[HSE06] As1 Ca3 Sb1 [R-3]: computed energy band gap = 1.89 eV
[r²SCAN] O6 Sn1 Sr1 Ti2 [R3m]: volume per atom = 12.3 Å³/atom
[phonons alone in PBEsol, at 300 K] Pd1 Sb1 Sr1 [P-6m2]: electronic mean free path ℓ at T = 300 K = 7.2 nm
[r2SCAN+rVV10] N1 Na1 O2 W1 [P212121]: min. optical phonon freq. = 47 cm^-1, highest optical phonon frequency for q → 0 including the nonanalytic term = 1114 cm^-1, total bandwidth of hyperbolic dispersion = 710 cm^-1, frequency of the softest polar mode = 78 cm^-1
[r2SCAN+rVV10] B1 Br2 Zr2 [R-3m]: calculated density = 5.57 g/cm^3, energy relative to the most stable decomposition products = -84 meV atom⁻¹, cohesive energy = 5.60 eV atom⁻¹, electronic DOS g(EF) = 0.24 per eV per atom
[r2SCAN+rVV10] Lu1 Te2 Tl1 [R-3m]: volume per atom = 33.0 Å³/atom
[r2SCAN+rVV10] I4 In2 Sn1 [Cmmm]: total magnetic moment per atom = 0.00 μ_B/atom
[r²SCAN] Pd1 Pt1 S2 [P42/m]: E_form = -0.49 eV atom⁻¹
[r2SCAN+rVV10] As2 C1 O5 [P213]: calculated density = 3.34 g/cm^3, energy relative to the most stable decomposition products = 75 meV atom⁻¹, cohesive energy = 4.77 eV atom⁻¹
[r2SCAN+rVV10] olivine-type Mg2SnSe4: total magnetic moment per atom = 0.00 μ_B/atom
[r²SCAN] rutile osmium dioxide: lowest of the three principal plasma energies = 3.20 eV, solar absorptivity of a planar surface = 39 %, visible light transmission (VLT) at 200 nm film thickness = 0.0 %, ωp,mid/ωp,max (principal values) = 1, spectral reflectance at 555 nm = 73 %, −ε′/ε″ (555 nm) = 2.24
[r2SCAN, averaged at 300 K] Li1 N1 O1 Si1 [P3m1]: average hole effective mass = 4.02 m0
[r²SCAN] Li3MnCuAs2 [Pmm2]: volume per atom = 15.2 Å³/atom
[r²SCAN] Ge1 Ni2 Sr1 [Cmcm]: volume per atom = 19.3 Å³/atom
[optB86b-vdW] Bi4 Sn1 Te4 [P-3m1]: calculated density = 7.90 g/cm^3, energy relative to the most stable decomposition products = 14 meV atom⁻¹, electronic DOS g(EF) = 0.01 per eV per atom; vs experimental value: Bi4 Sn1 Te4 (trigonal): density 8.055 g/cm³ (calculated from X-ray lattice parameters)
[r²SCAN] C2 Co1 La1 [Amm2]: calculated density = 6.77 g/cm^3, energy relative to the most stable decomposition products = 21 meV atom⁻¹, cohesive energy = 6.26 eV atom⁻¹, electronic DOS g(EF) = 0.30 per eV per atom